DFT results

Task: estimate the harmonic transition-state theory on optB88-vdW//rev-vdW-DF2 result for the reaction WF₂* + H* → WF* + HF* on Si-terminated tetragonal WSi₂(112) (remark: the same calculation in rev-vdW-DF2 missed its lab check on barriers; the saddle is only one stage's, and another may be higher; DFT didn't follow the whole path).
Answer: log10 of the forward rate constant in s⁻¹ (200 °C, per site at unit coverages) -0.2, log10 of the forward rate constant in s⁻¹ (300 °C, per site at unit coverages) 2.1, log10 of the forward rate constant in s⁻¹ (400 °C, per site at unit coverages) 3.7 and log10 of the backward rate constant in s⁻¹ (300 °C, per site at unit coverages) 8.5

Q: What does r2SCAN + T-matrix and Boltzmann transport give for Fe on B's site in BN (F-43m) (neutral, 5 unpaired electrons, 1e20 defects/cm³) (remark: this method missed its lab check; leaves out scattering by the defect's spin or reorientation)?
A: The lattice thermal conductivity at 300 K (with only the defect's mass change) is 379 W/(m K) and the lattice thermal conductivity at 300 K (with only the defect's force-constant change) is 445 W/(m K).

Task: estimate the DFT-LDA result for wz-AlN with a cation-site Sc concentration of 33.3% ((0001) film at +2% biaxial strain, one quasi-random Al32Sc16N48 cell, uniform polarization reversal through the layered hexagonal structure) (remark: the same calculation in r2SCAN+rVV10 missed its lab check; real films switch at far lower fields).
Answer: intrinsic coercive field from the path's steepest slope (forward) 9.4 MV/cm and intrinsic coercive field from the path's steepest slope (backward) 9.2 MV/cm

Task: estimate the r2SCAN+rVV10 result for aminated monoclinic HfO2(001), with 3.8 bridging NH2 and 3.8 bridging OH per nm², after replacing 3.8 NH2 per nm² by F (1.05 nm² cell) (remark: the starting surface has a lower form).
Answer: mean Bader charge (added F bonded to 2 Hf) -0.77 e and mean F-Hf bond length (added F bonded to 2 Hf) 2.129 Å

Q: What does ωB97M-V//r2SCAN+rVV10 give for the reaction O-H* + HfI4 → O-HfI3* + HI (first ligand exchange) on α-cristobalite SiO2(101) with 4.9 single silanols per nm² (1.63 nm² cell) (remark: not checked against measurements)?
A: The adsorption energy before reaction (negative if bound) is -1.17 eV, the reaction energy (from the separated reactants to the separated products) is -0.47 eV, the reaction energy (from the separated reactants to the separated products, at the best site found) is -0.93 eV, the reaction energy (from the separated reactants to the adsorbed products, before desorption) is -0.90 eV and the desorption energy of the gaseous product is 0.43 eV.

Q: What does r2SCAN on r2SCAN+rVV10 geometries give for a C atom (bonded to O and Ru; one of 2 alike) of gaseous dicarbonyl(cyclopentadienyl)(ethyl)ruthenium (RuCpEt(CO)2) (isolated molecule)?
A: The Bader charge of C (ground state) is 0.97 e and the Bader charge of C (with the core hole, counting its charge) is 0.36 e.

Task: estimate the RPBE//rev-vdW-DF2 result for orthorhombic ZrSi₂(0 1 0) (Cmcm) (outer planes as cut: Si/Zr/Si2/Zr at depths of 0.0/0.8/2.9/5.0 Å, axes: 3.7 × 14.8 × 3.7 Å) (remark: not checked against measurements).
Answer: work function 4.08 eV
As measured, ZrSi2 (Cmcm) has a work function of 3.95 eV.

Q: What does r2SCAN-D4/SMD//B3LYP-D4 give for the attack of HF₂⁻ on Si(OH)₃-CH₂SiH₃ (a cluster representing SiC or SiCO) with Si–C cleavage in water (no further explicit waters, etchant at 1 mol/L, associative path) (remark: this method missed its lab check; the change with temperature is unreliable; B3LYP-D4 and ωB97M-V disagree, so the saddle may be misplaced; with so few waters the separated reactants lie too high, so the etchant seems too reactive)?
A: The log10 of the Eyring rate per bond in s⁻¹ (80 °C, 1 mol/L of etchant) is -4.5.

Q: What does r2SCAN-D4/SMD//B3LYP-D4 give for the aqueous reaction of water with the InAs model cluster InCl₂(H₂O)-AsH₂ that breaks the In–As bond (3 further explicit waters, in pure water, hydrolysis) (remark: this method missed its lab check; the metal has fewer neighbors than in many solids, so may react far more easily than its film; the metal may hold too few waters; ωB97M-V's barriers on metals are below measured ones)?
A: The Gibbs energy barrier at 25 °C (largest rise from the reactants or any minimum reached first) is 73.1 kJ/mol and the log10 of the Eyring rate per bond in s⁻¹ (25 °C, in pure water) is 0.0.

Task: estimate the r²SCAN result for an O atom (bonded to 2 In and 2 Zn; 2.74 Å from the defect) at an O vacancy (charge +2; the missing O was bonded to 1 In, 1 Ga and 2 Zn; nearest metals Zn at 2.0 Å, Ga at 2.1 Å, In at 2.3 Å, Zn at 2.8 Å and Zn at 3.0 Å) in amorphous In-Ga-Zn-O (In:Ga:Zn = 5:1:6) (remark: such values missed their lab check; a learned potential made the glass).
Answer: quadrupole coupling C_Q of ¹⁷O 3.54 MHz and field-gradient asymmetry η 0.15

Q: What does r2SCAN on r2SCAN+rVV10 geometries give for intact adsorbed GaCl3 on H-covered Si(100)-p(2×1) with all dimers doubly occupied (one H per dimer Si) (coverage 0.85 per nm²) (remark: at best metastable, as a reacted form is lower)?
A: The shift of the vacuum level by the adsorbate (relative to the adsorbate-free surface) is 0.67 eV.

Task: estimate the r2SCAN-D4//ωB97X-D3(BJ) result for the appearance of I⁺ from gaseous SbCl₂I under electron impact (co-products: SbCl₂ + 2 e⁻) (remark: not checked against measurements).
Answer: thermochemical threshold energy at 0 K 12.55 eV

Q: What does RPBE-D3//r2SCAN+rVV10 give for NMe3 adsorbed on bare monoclinic WO3(001) (coverage 0.92 per nm², intact)?
A: The adsorption energy (negative if bound) is -1.02 eV.

Task: estimate the r2SCAN+rVV10//rev-vdW-DF2 result for CH₂CH* → CH₂C* + H* on Mo(110) (remark: the same calculation in rev-vdW-DF2 missed its lab check).
Answer: activation barrier from the adsorbed reactant 0.73 eV

Q: What does r²SCAN give for an In atom (bonded to 5 O; 3.70 Å from the defect) at an O vacancy holding one H (charge +1; as H on metal; the missing O was bonded to 1 In, 1 Ga and 2 Zn; nearest metals Zn at 1.8 Å, Zn at 2.1 Å, In at 2.5 Å, Ga at 2.9 Å and Zn at 3.4 Å) in amorphous In-Ga-Zn-O (In:Ga:Zn = 4:2:3) (remark: not checked against measurements; a learned potential made the glass; without the cell's charged background, about 0.2 eV higher per unit of positive charge; with the core hole its sign may differ)?
A: The initial-state In 1s binding-energy shift (relative to its element's mean in the defect-free film) is 0.00 eV and the initial-state In 1s binding-energy shift (relative to the same atom without the defect) is 0.01 eV.

Q: What does HSE give for the Feᵢ defect in α-Al₂O₃ (R-3c) (charge -1, spin 1/2, about C1 symmetry, nucleus: Al with 6 O at 1.73 to 2.02 Å, 4.49 Å from the atom with the most spin) (remark: this charge is never the stable one; the isotropic part lacks core polarization)?
A: The isotropic ²⁷Al hyperfine coupling a is -18.9 MHz and the axial ²⁷Al hyperfine coupling b (A∥ = a + 2b) is -0.58 MHz.